Calculated properties

Task: estimate the DFT (PBEsol) result for GaB5P3As3 (P3m1).
Answer: DOS within ~0.4 eV of E_F 0.163 states/eV per atom

Q: What does r2SCAN meta-GGA give for Ta substituting for W (site 2 of 2) in WN (P63/mmc) (1 in 16)?
A: The DOS within ~0.4 eV of E_F is 0.307 states/eV per atom.